Computed values

- NiAl (space group Pm-3m), shear plane (123), shear direction [-1-11], remaining stresses zero: DFT-r2SCAN strain energy (at 1.4% shear strain) 0.4 meV/atom, strain energy (at 3.5% shear strain) 2.2 meV/atom, strain energy (at 7% shear strain) 8.2 meV/atom, strain energy (at 10.5% shear strain) 17.4 meV/atom, strain energy (at 14% shear strain) 29.0 meV/atom, strain energy (at 17.5% shear strain) 42.2 meV/atom
- Si (space group Fd-3m), ordered alloy with Al substituting for 1 of 16 Si atoms, neutral Si15Al supercell, space group F-43m, uniaxial tension along [111], all other stress components relaxed: DFT-r2SCAN strain energy (at 15% tensile strain) 192.2 meV/atom, strain energy (at 17.5% tensile strain) 252.7 meV/atom, strain energy (at 18.8% tensile strain) 283.7 meV/atom, strain energy (at 20% tensile strain) 314.6 meV/atom, strain energy (at 21.2% tensile strain) 345.5 meV/atom, strain energy (at 22.5% tensile strain) 375.2 meV/atom
- SiC (space group P6_3mc), 4H polytype, pure shear stress on the (11-22) plane in the [-1-123] direction: DFT-r2SCAN strain energy (at 1.4% shear strain) 1.2 meV/atom, strain energy (at 3.5% shear strain) 7.4 meV/atom, strain energy (at 7% shear strain) 28.8 meV/atom, strain energy (at 10.5% shear strain) 63.1 meV/atom, strain energy (at 14% shear strain) 109.0 meV/atom, strain energy (at 17.5% shear strain) 165.1 meV/atom
- W (space group Im-3m), shear plane (123), shear direction [-1-11], remaining stresses zero: DFT-r2SCAN strain energy (at 1.4% shear strain) 1.7 meV/atom, strain energy (at 3.5% shear strain) 10.3 meV/atom, strain energy (at 7% shear strain) 39.9 meV/atom, strain energy (at 10.5% shear strain) 85.9 meV/atom, strain energy (at 14% shear strain) 144.7 meV/atom, strain energy (at 17.5% shear strain) 210.2 meV/atom
- ZnO (space group P6_3mc), hexagonal wurtzite, shear plane (0001), shear direction [1-100], cell otherwise free to deform: DFT-r2SCAN strain energy (at 1.4% shear strain) 0.3 meV/atom, strain energy (at 3.5% shear strain) 1.8 meV/atom, strain energy (at 7% shear strain) 6.9 meV/atom, strain energy (at 10.5% shear strain) 15.3 meV/atom, strain energy (at 14% shear strain) 26.8 meV/atom, strain energy (at 17.5% shear strain) 41.1 meV/atom
- Ge (space group Fd-3m), shear plane (111), shear direction [1-10], remaining stresses zero: DFT-r2SCAN strain energy (at 21% shear strain) 127.1 meV/atom, strain energy (at 24.5% shear strain) 163.7 meV/atom, strain energy (at 28% shear strain) 200.7 meV/atom, strain energy (at 31.5% shear strain) 236.6 meV/atom
- WSi2 (space group I4/mmm), C11b structure, (001)[110] shear, all other stress components relaxed: DFT-r2SCAN strain energy (at 21% shear strain) 359.9 meV/atom, strain energy (at 24.5% shear strain) 466.7 meV/atom, strain energy (at 28% shear strain) 578.5 meV/atom, strain energy (at 29.8% shear strain) 633.2 meV/atom
- AlN (space group P63mc), ordered alloy with Sb on 1 of 8 N sites, wurtzite structure, neutral Al8N7Sb cell of symmetry P3m1, in tension along [0001], other stresses relaxed: DFT-r2SCAN strain energy (at 10% tensile strain) 100.9 meV/atom
- SiO2 (space group P3_121), α-quartz phase, strained along the (10-10) normal, zero transverse strain: DFT-r2SCAN strain energy (at 27% tensile strain) 413.4 meV/atom, strain energy (at 30% tensile strain) 520.2 meV/atom, strain energy (at 33% tensile strain) 636.2 meV/atom, strain energy (at 36% tensile strain) 759.9 meV/atom, strain energy (at 36.8% tensile strain) 791.7 meV/atom
- GaN (space group P6_3mc), ordered alloy with Al substituting for 1 of 6 Ga atoms, wurtzite phase, neutral Ga5AlN6 cell with P31m symmetry, under uniaxial tensile stress in the [0001] direction: DFT-r2SCAN strain energy (at 13.6% tensile strain) 200.2 meV/atom, strain energy (at 15% tensile strain) 235.4 meV/atom, strain energy (at 17.5% tensile strain) 289.7 meV/atom
- GaAs (space group F-43m), in biaxial tension in (111), equal strains in the plane, free along its normal: DFT-r2SCAN strain energy (at 12% biaxial strain) 254.4 meV/atom, strain energy (at 14% biaxial strain) 327.7 meV/atom, strain energy (at 16% biaxial strain) 405.0 meV/atom, strain energy (at 18% biaxial strain) 485.1 meV/atom, strain energy (at 20% biaxial strain) 566.9 meV/atom, strain energy (at 22% biaxial strain) 649.5 meV/atom
- MoSi2 (space group I4/mmm), C11b structure, uniaxial tension along [001], all other stress components relaxed: DFT-r2SCAN strain energy (at 1% tensile strain) 2.1 meV/atom, strain energy (at 2.5% tensile strain) 12.3 meV/atom, strain energy (at 5% tensile strain) 45.5 meV/atom, strain energy (at 7.5% tensile strain) 94.8 meV/atom